Calculated properties

| Formula | Space group | System | Method | Remark | Result |
|---|---|---|---|---|---|
| GaInO4Zn | P2/m | substitutional P impurity at the O site (PO), Ga and Zn ordered in rows, charge +2, spin 1/2, on the O site with 2 Ga and 2 Zn at a mean 2.03 Å, about C1 symmetry, nucleus: O with 1 Ga at 1.97 Å and 3 In at 2.18 to 2.38 Å, 2.73 Å from the atom with the most spin | HSE06 | this charge is never the stable one | ¹⁷O isotropic hyperfine coupling constant -14.0 MHz; ¹⁷O anisotropic hfi parameter (A∥ − a)/2 -8.29 MHz; ¹⁷O quadrupole coupling constant -1.81 MHz; nuclear quadrupole coupling asymmetry η 0.82; spin density integrated over the atom's Voronoi cell 0.049 electrons; atomic s spin population ρs (PAW sphere) 0.002 electrons |
| MgO | Fm-3m | vacancy of Mg next to a vacancy of O, charge -1, spin 1/2, about C4v symmetry, nucleus: O with 6 Mg at 2.09 to 2.14 Å, 2.09 Å from the atom with the most spin, mean of 4 alike | r2SCAN on HSE06 geometries | in a test radical the isotropic part was over 25% off the all-electron value | ¹⁷O isotropic hyperfine coupling constant -23.3 MHz; ¹⁷O anisotropic hfi parameter (A∥ − a)/2 -3.93 MHz |
| ordered Hf0.5Zr0.5O2 | Pc | vacancy-vacancy pair (VZr–VO), polar orthorhombic phase, Hf and Zr in alternate (001) planes, charge -3, spin 1/2, on the O site with 1 Hf and 2 Zr at a mean 2.11 Å, about C1 symmetry, nucleus: O with 2 Hf at 2.13 to 2.22 Å and 2 Zr at 2.13 to 2.26 Å, 5.59 Å from the atom with the most spin | DD-PBE0 on HSE06 geometries | - | ¹⁷O isotropic hyperfine coupling constant -13.3 MHz; ¹⁷O anisotropic hfi parameter (A∥ − a)/2 -1.08 MHz; ¹⁷O quadrupole coupling constant -1.40 MHz; spin density integrated over the atom's Voronoi cell 0.010 electrons |
| monoclinic HfO2 | - | substitutional Ru impurity at the Hf site (RuHf), charge -3, spin 1/2, about C1 symmetry, nucleus: O with 3 Hf at 2.05 to 2.15 Å, 3.11 Å from the atom with the most spin | DD-PBE0 on HSE06 geometries | this charge is never the stable one | ¹⁷O isotropic hyperfine coupling constant -9.79 MHz; ¹⁷O anisotropic hfi parameter (A∥ − a)/2 -2.77 MHz; ¹⁷O quadrupole coupling constant -0.74 MHz; spin density integrated over the atom's Voronoi cell 0.023 electrons |
| α-quartz O2Si | P3_221 | H-F pair (H_i–F_O), charge -1, spin 1/2, about C1 symmetry, nucleus: O with 2 Si at 1.59 to 1.68 Å, 3.62 Å from the atom with the most spin | r2SCAN on HSE06 geometries | this charge is never the stable one; in a test radical the isotropic part was over 25% off the all-electron value | ¹⁷O isotropic hyperfine coupling constant -14.8 MHz; ¹⁷O anisotropic hfi parameter (A∥ − a)/2 -3.18 MHz |
| α-Al2O3 | R-3c | vacancy-N pair (VO–NO), charge +2, spin 1/2, about C1 symmetry, nucleus: O with 4 Al at 1.83 to 2.03 Å, 2.78 Å from the atom with the most spin | PBEsol on HSE06 geometries | - | ¹⁷O isotropic hyperfine coupling constant -6.63 MHz; ¹⁷O anisotropic hfi parameter (A∥ − a)/2 -6.69 MHz; ¹⁷O quadrupole coupling constant 2.09 MHz; spin density integrated over the atom's Voronoi cell 0.040 electrons |
| A-La2O3 | - | vacancy-vacancy pair (VO–VO), charge -3, spin 3/2, on the O site with 4 La at a mean 2.39 Å and the O site with 4 La at a mean 2.39 Å, about C2h symmetry, nucleus: O with 4 La at 2.31 to 2.42 Å, 2.4 Å from the atom with the most spin, mean of 4 alike | HSE06 | the ground state is unsure | ¹⁷O isotropic hyperfine coupling constant -1.23 MHz; ¹⁷O anisotropic hfi parameter (A∥ − a)/2 1.07 MHz; ¹⁷O quadrupole coupling constant 1.15 MHz; nuclear quadrupole coupling asymmetry η 0.68; spin density integrated over the atom's Voronoi cell 0.136 electrons; atomic s spin population ρs (PAW sphere) 0.001 electrons |
| HfSiO4 | I41/amd | vacancy of O next to a vacancy of O, charge -1, spin 1/2, about C1 symmetry, nucleus: O with 1 Si at 1.70 Å and 2 Hf at 2.08 to 2.22 Å, 4.08 Å from the atom with the most spin | PBEsol on HSE06 geometries | this charge is never the stable one | ¹⁷O isotropic hyperfine coupling constant -15.8 MHz; ¹⁷O anisotropic hfi parameter (A∥ − a)/2 -1.82 MHz; spin density integrated over the atom's Voronoi cell 0.018 electrons |
| monoclinic Ga2O3 | - | vacancy-F pair (VGa–FO), charge +1, spin 3/2, on the Ga site with 4 O at a mean 1.84 Å and the O site with 3 Ga at a mean 1.91 Å, about Cs symmetry, nucleus: O with 3 Ga at 2.01 to 2.06 Å, 3.03 Å from the atom with the most spin | HSE06 | the ground state is unsure | ¹⁷O isotropic hyperfine coupling constant -16.7 MHz; ¹⁷O anisotropic hfi parameter (A∥ − a)/2 -43.2 MHz; ¹⁷O quadrupole coupling constant -14.2 MHz; nuclear quadrupole coupling asymmetry η 0.02; spin density integrated over the atom's Voronoi cell 0.865 electrons; atomic s spin population ρs (PAW sphere) 0.013 electrons |
| OZn | - | substitutional Co impurity at the Zn site (CoZn), charge +1, spin 2, about Cs symmetry, nucleus: O with 1 Co at 1.86 Å and 3 Zn at 2.02 to 2.06 Å, 1.86 Å from the atom with the most spin | r2SCAN on HSE06 geometries | in a test radical the isotropic part was over 25% off the all-electron value | ¹⁷O isotropic hyperfine coupling constant -17.2 MHz; ¹⁷O anisotropic hfi parameter (A∥ − a)/2 -3.42 MHz |
| monoclinic O2Zr | P2_1/c | substitutional As impurity at the Zr site (AsZr), charge 0, spin 1/2, about C1 symmetry, nucleus: O with 3 Zr at 2.10 to 2.18 Å, 2.62 Å from the atom with the most spin | r2SCAN on HSE06 geometries | this charge is never the stable one; in a test radical the isotropic part was over 25% off the all-electron value | ¹⁷O isotropic hyperfine coupling constant -45.6 MHz; ¹⁷O anisotropic hfi parameter (A∥ − a)/2 -13.6 MHz |
| anatase (O2Ti) | - | substitutional Cu impurity at the Ti site (CuTi), charge +2, spin 5/2, about Cs symmetry, nucleus: O with 2 Ti at 1.92 to 1.94 Å and 1 Cu at 1.93 Å, 1.93 Å from the atom with the most spin | r2SCAN on HSE06 geometries | a lower, rearranged state exists; in a test radical the isotropic part was over 25% off the all-electron value | ¹⁷O isotropic hyperfine coupling constant -13.2 MHz; ¹⁷O anisotropic hfi parameter (A∥ − a)/2 -4.45 MHz |
| hexagonal GeO2 | - | substitutional N impurity at the O site (NO), charge +1, spin 1, about C1 symmetry, nucleus: O with 2 Ge at 1.72 to 1.76 Å, 2.85 Å from the atom with the most spin | PBEsol on HSE06 geometries | a lower, rearranged state exists | ¹⁷O isotropic hyperfine coupling constant -1.30 MHz; ¹⁷O anisotropic hfi parameter (A∥ − a)/2 -2.88 MHz; ¹⁷O quadrupole coupling constant -7.19 MHz; spin density integrated over the atom's Voronoi cell 0.031 electrons |
| bixbyite In2O3 | Ia-3 | interstitial N, charge 0, spin 1/2, about C1 symmetry, nucleus: O with 4 In at 2.14 to 2.25 Å, 2.78 Å from the atom with the most spin | DD-PBE0 on HSE06 geometries | - | ¹⁷O isotropic hyperfine coupling constant -6.71 MHz; ¹⁷O anisotropic hfi parameter (A∥ − a)/2 -3.46 MHz; ¹⁷O quadrupole coupling constant 2.20 MHz; spin density integrated over the atom's Voronoi cell 0.018 electrons |
| Si2N2O | Cmc21 | F on O's site next to interstitial H, charge -1, spin 1/2, about Cs symmetry, nucleus: O with 2 Si at 1.62 Å, 3.32 Å from the atom with the most spin | r2SCAN on HSE06 geometries | this charge is never the stable one; in a test radical the isotropic part was over 25% off the all-electron value | ¹⁷O isotropic hyperfine coupling constant -6.86 MHz; ¹⁷O anisotropic hfi parameter (A∥ − a)/2 -2.15 MHz |